{"formula": "Ni7AgB4", "sg": "Immm", "case": "close pair", "xc": "HSE12s", "remark": "doubtful: it includes the strain energy of another functional's geometry", "interaction energy of the pair (negative for attraction) [eV]": -0.087}
{"formula": "In2Ga5GeP2As6", "sg": "P1", "case": "close pair", "xc": "r²SCAN+D3(BJ)-ATM", "remark": "doubtful: the reference from which the result counts may be unsound", "interaction energy of the pair (negative for attraction) [eV]": -0.085}
{"formula": "Mg6W3O14N", "sg": "P1", "case": "far pair", "xc": "PBE0", "remark": "doubtful: it includes the strain energy of another functional's geometry", "interaction energy of the pair (negative for attraction) [eV]": 0.343}
{"formula": "triclinic NiZn₄P₇", "sg": "No. 1", "case": "near pair", "xc": "LDA", "remark": "doubtful: it includes the strain energy of another functional's geometry", "interaction energy of the pair (negative for attraction) [eV]": -1.899}